Computed values

According to PBEsol+SOC, Ca2NiPt2 in Immm has an electron–phonon coupling constant λ of 0.12, a share of the total EPC constant due to the three lowest-frequency phonon branches of 36 %, a SC transition temperature (Tc) of 0.00 K, an anisotropic superconducting transition temperature of 0.00 K, a phonon-enhanced Sommerfeld coefficient of 5.0 mJ/(K² mol of formula units) and a density of states at the Fermi level for both spins of 0.38 per eV per atom.

According to PBEsol+SOC, Ta3W in Immm has an electron–phonon coupling constant λ of 0.52, a share of the total EPC constant due to the three lowest-frequency phonon branches of 36 %, a SC transition temperature (Tc) of 1.3 K, an anisotropic superconducting transition temperature of 1.5 K, a critical temperature T_c estimated with McMillan's equation of 1.5 K and a critical temperature T_c estimated with the Allen–Dynes equation of 1.5 K.

At the PBEsol level, cubic Laves phase TiBe2 shows a minority-spin electron-phonon coupling constant λ of 0.38 and an electron–phonon transport coupling constant λ_tr for minority-spin carriers of 0.40.

According to r2SCAN, La3InGa2 in P4/mmm has an electron–phonon coupling constant λ of 0.36, a share of the total EPC constant due to the three lowest-frequency phonon branches of 40 %, a SC transition temperature (Tc) of 0.00 K, an anisotropic superconducting transition temperature of 0.00 K, a phonon-enhanced Sommerfeld coefficient of 8.0 mJ/(K² mol of formula units) and a density of states at the Fermi level for both spins of 0.42 per eV per atom.

According to r2SCAN, ScZr3Sn2C2 in P3m1 has an electron–phonon coupling constant λ of 0.35, a share of the total EPC constant due to the three lowest-frequency phonon branches of 28 %, a SC transition temperature (Tc) of 0.00 K, an anisotropic superconducting transition temperature of 0.22 K, a phonon-enhanced Sommerfeld coefficient of 9.1 mJ/(K² mol of formula units) and a density of states at the Fermi level for both spins of 0.36 per eV per atom.

At the r2SCAN level, HfSn2 in P6222 shows an electron–phonon coupling constant λ of 0.36, a share of the total EPC constant due to the three lowest-frequency phonon branches of 19 %, a SC transition temperature (Tc) of 0.00 K, an anisotropic superconducting transition temperature of 0.00 K, a phonon-enhanced Sommerfeld coefficient of 3.7 mJ/(K² mol of formula units) and a density of states at the Fermi level for both spins of 0.38 per eV per atom.

In experiments on YIr2 (Fd-3m), the superconducting temperature is 1.38 K. At the r2SCAN level, cubic Laves phase YIr2 shows an electron–phonon coupling constant λ of 0.35, a share of the total EPC constant due to the three lowest-frequency phonon branches of 19 %, a SC transition temperature (Tc) of 0.00 K, an anisotropic superconducting transition temperature of 0.12 K, a phonon-enhanced Sommerfeld coefficient of 4.7 mJ/(K² mol of formula units) and a density of states at the Fermi level for both spins of 0.50 per eV per atom.

At the r2SCAN level, thiospinel CuIr2S4 in Fd-3m shows an electron–phonon coupling constant λ of 0.59, a share of the total EPC constant due to the three lowest-frequency phonon branches of 29 %, a SC transition temperature (Tc) of 2.3 K, an anisotropic superconducting transition temperature of 2.4 K, a critical temperature T_c estimated with McMillan's equation of 2.7 K and a critical temperature T_c estimated with the Allen–Dynes equation of 2.8 K.